First-principles data

Within PBEsol on r2SCAN geometries, Cu on Si's site in Ni3Si (Pm-3m) (rich limits set by the pure elements or spontaneous vacancies, ignoring other compounds) (remark: not checked against measurements) is found to have a defect formation energy of dissolved Cu, Ni-rich chemical potentials, bulk Cu reference of 0.43 eV and a defect formation energy of dissolved Cu, Si-rich chemical potentials, bulk Cu reference of 2.55 eV.